Computed values

A (110) slab of tetragonal Al2SbBi (space group I-42d) (t_film = 17.7 Å) was studied in TASK, where its ionization potential equals 4.8 eV. The (100) surface of LiNbWO6 (space group P-421m) (4.7 Å film) was studied in optPBE-vdW, where its ionization potential equals 8.0 eV. Within r²SCAN, a (11-20) slab of rhombohedral FrRhF6 (space group R-3) (t_film = 12.0 Å) is found to have an ionization potential of 7.7 eV. The (11-20) surface of SrBeAsH (space group P3m1) (4.0 Å film) was studied in GGA-PBEsol, where its ionization potential equals 4.2 eV. Within r²SCAN, the (010) surface of Pb3Sn2S5 (space group C2/m) (8.2 Å film) is found to have an ionization potential of 4.5 eV. Within r²SCAN, a (11-20) slab of rhombohedral SrTiF6 (space group R-3m) (t_film = 3.6 Å) is found to have an ionization potential of 9.6 eV. A (100) slab of orthorhombic Sr2CdAs2 (space group Cmc2_1) (t_film = 4.4 Å) was studied in HLE16, where its ionization potential equals 3.7 eV. Within HSE, the (101) surface of BaInAlTe4 (space group P4/nbm) (8.1 Å film) is found to have an ionization potential of 5.7 eV.